Calculated properties

| crystal | system | method | remark | result |
|---|---|---|---|---|
| Ge–Ge scission by HF in aqueous media (germanium modeled as the GeH2(OH)–GeH3 cluster) | with 3 extra explicit water molecules and 1 M etchant, via an associative route | PBE0-D3(BJ)/SMD//B3LYP-D4 | this method missed its lab check; no saddle was found, so a constrained structure stands in for it; in ωB97M-V/SMD it lies below a neighboring minimum, so is no barrier from that side | Gibbs energy of the second transition state relative to the separated reactants (Ge-Ge breaks, 25 °C) 139.1 kJ/mol |
| aqueous cleavage of the Ge-F bond of [GeF5-F]²⁻ by water (helped by HF) | dissociative reaction path, 1 M etchant, 3 added explicit waters | PBE0-D3(BJ)/SMD//B3LYP-D4 | this method missed its lab check; no saddle was found, so a constrained structure stands in for it; continuum solvation is poor at so high a charge | Gibbs energy of the second transition state relative to the separated reactants (Ge-O forms, 25 °C) 76.7 kJ/mol |
| aqueous-phase scission of the silicon–oxygen bond in Si(OH)2F-OSi(OH)3 (a molecular model for SiO2) by the HF2⁻ ion | with 3 extra explicit water molecules and 1 M etchant, via an associative route | DLPNO-CCSD(T)/CBS//B3LYP-D4 plus ωB97M-V/SMD solvation | this method missed its lab check; in ωB97M-V/SMD it lies below a neighboring minimum, so is no barrier from that side | Gibbs energy of the second transition state relative to the separated reactants (H transfer, 25 °C) 20.8 kJ/mol |
| the aqueous cleavage of the Ge-Ge bond of GeH(GeH3)(OH)-GeH3 (a cluster model of germanium) by water | 3 further explicit waters, in pure water, direct path with no adduct | PBE0-D3(BJ)/SMD//B3LYP-D4 | this method missed its lab check; in ωB97M-V/SMD it lies below a neighboring minimum, so is no barrier from that side | Gibbs energy of the second transition state relative to the separated reactants (H transfer, 25 °C) 120.9 kJ/mol |
| the aqueous cleavage of the Si-N bond of Si(CH3)2(NH2)-NHSiH3 (a cluster model of SiCN) by HF | 3 further explicit waters, etchant at 1 mol/L, associative path | LC-ωPBE-D3(BJ)/SMD//B3LYP-D4 | this method missed its lab check; in ωB97M-V/SMD it lies below a neighboring minimum, so is no barrier from that side | Gibbs energy of the second transition state relative to the separated reactants (H transfer, 25 °C) 20.5 kJ/mol |
| aqueous cleavage of the Si-O bond of SiF-O at a corner of the cube Si8O12, whose other corners bear H (a cluster model of SiO2) by water | neat H₂O, associative path, 3 added explicit H₂O | r2SCAN-D4/SMD//B3LYP-D4 | this method missed its lab check; in ωB97M-V/SMD it lies below a neighboring minimum, so is no barrier from that side | Gibbs energy of the second transition state relative to the separated reactants (H transfer, 25 °C) 18.8 kJ/mol |
| the aqueous cleavage of the Si-Si bond of Si(SiH3)2(OH)-SiH3 (a cluster model of silicon) by HF2⁻ | 1 further explicit water, etchant at 1 mol/L, associative path | PBE0-D3(BJ)/SMD//B3LYP-D4 | this method missed its lab check; no saddle was found, so a constrained structure stands in for it; with so few waters the separated reactants lie too high, so the etchant seems too reactive | Gibbs energy of the second transition state relative to the separated reactants (Si-Si breaks, 25 °C) 83.1 kJ/mol |
| aqueous-phase silicon–oxygen bond cleavage by HF with participation of H3O⁺ in hydrogen silsesquioxane modeled as the SiH(OSiH3)2–OSiH3 cluster | 3 additional explicit water molecules, 1 M preassociated etchant, associative pathway | r2SCAN-D4/SMD//B3LYP-D4 | this method missed its lab check; in ωB97M-V/SMD it lies below a neighboring minimum, so is no barrier from that side | Gibbs energy of the second transition state relative to the separated reactants (Si-O breaks, 25 °C) 56.7 kJ/mol |
| HF-mediated Si–N bond scission in aqueous solution at a SiF-NH vertex of the Si4(NH)6 cage (silicon nitride cluster model, H on the other vertices) | with 3 extra explicit water molecules and 1 M etchant, via an associative route | ωB97M-V/C-PCM//B3LYP-D4 | this method missed its lab check; in ωB97M-V/SMD it lies below a neighboring minimum, so is no barrier from that side | Gibbs energy of the second transition state relative to the separated reactants (Si-N breaks, 25 °C) -34.7 kJ/mol |
| aqueous cleavage of the Si-O bond of Si(OH)2-O in the ring Si(OH)2O(Si(OH)2O) (a cluster model of strained SiO2) by HF | with 3 extra explicit water molecules and 1 M etchant, via an associative route | ωB97M-V/SMD//B3LYP-D4 | this method missed its lab check; in ωB97M-V/SMD it lies below a neighboring minimum, so is no barrier from that side | Gibbs energy of the second transition state relative to the separated reactants (Si-O breaks and H transfer, 25 °C) -27.5 kJ/mol |
| the aqueous cleavage of the Si-Ge bond of Si(GeH3)2(OH)-GeH3 (a cluster model of SiGe) by F⁻ | 3 further explicit waters, etchant at 1 mol/L, associative path | r2SCAN-D4/SMD//B3LYP-D4 | this method missed its lab check; no saddle was found, so a constrained structure stands in for it | Gibbs energy of the second transition state relative to the separated reactants (Si-Ge breaks, 25 °C) 43.0 kJ/mol |
| the aqueous cleavage of the Si-Si bond of SiH-Si at a corner of a ten-atom cage cut from silicon and capped with H, as on a (111) face (a cluster model of silicon) by F⁻ | 3 further explicit waters, etchant at 1 mol/L, associative path | PBE0-D3(BJ)/SMD//B3LYP-D4 | this method missed its lab check; no saddle was found, so a constrained structure stands in for it | Gibbs energy of the second transition state relative to the separated reactants (Si-Si breaks, 25 °C) 114.5 kJ/mol; Gibbs energy of the third transition state relative to the separated reactants (Si-O forms, 25 °C) 116.2 kJ/mol |